BaIrGe3 [P4/nmm] was studied in r2SCAN meta-GGA, where its formation energy equals -0.45 eV per atom.

Ba2LaN2 [R-3m] was studied in r²SCAN+rVV10, where its formation energy equals -1.00 eV per atom.